crystal	space group	method	average distance from Zr to its 16 nearest neighbors [angstrom]
HfZrNi2Ge2	Pmn21	r²SCAN	3.037